Computed values

Crystal	Space group	Case	Method	Result
(101̄0) AuAg surface	R3̄m	d_slab = 6.8 Å	PBEsol	D(E) averaged from about 0.2 eV below to about 0.2 eV above E_F 0.336 states/eV per atom
Hf₃Sb	P6₃/mmc	-	PBE+rVV10L	D(E) averaged from about 0.2 eV below to about 0.2 eV above E_F 1.203 states/eV per atom
Hf₂TaNbC₄	P4/mmm	-	RPBE	D(E) averaged from about 0.2 eV below to about 0.2 eV above E_F 0.276 states/eV per atom
VSn₂S₆	C2/m	isolated sheet, layer count 1	LDA	D(E) averaged from about 0.2 eV below to about 0.2 eV above E_F 0.435 states/eV per atom; spin polarization near the Fermi level 85.48 %; maximum site-projected spin moment 1.133 Bohr magnetons